DFT results

[HSE06] tetragonal W-Pt-Ni compound WPtNi₂ in I4̄m2, #119: lowest optical-branch frequency at the BZ center (negative for an imaginary mode) = 146.5 cm⁻¹